Benchmark for Zr3Si (P42/n)

Lattice constant c
- measured: 5.45 Å (Ti3P type)
- calculated, r2SCAN meta-GGA: 5.444 Å

Formation energy
- measured: -52 kcal/mol, or -0.564 eV/atom (formation enthalpy, single crystal, 298.15 K)
- calculated, r2SCAN meta-GGA: -0.596 eV/atom
- calculated, DFT (PBEsol): -0.615 eV/atom
- calculated, r2SCAN+rVV10: -0.606 eV/atom
- calculated, PET-MAD-S 1.6 (machine-learned potential): -0.613 eV/atom
- calculated, MACE-MPA-0 (machine-learned potential): -0.562 eV/atom
- calculated, r2SCAN+D3(BJ): -0.629 eV/atom

Band gap
- measured: 0 eV (Ti3P type, a metal, no gap)
- calculated, r2SCAN meta-GGA: 0.00 eV
- calculated, r2SCAN+SOC: 0.00 eV
- calculated, DFT-LDA: 0.00 eV
- calculated, BLYP: 0.00 eV
- calculated, rev-vdW-DF2: 0.00 eV
- calculated, r2SCAN+rVV10: 0.00 eV
- calculated, r2SCAN+D3(BJ): 0.00 eV
- calculated, DFT (PBEsol): 0.00 eV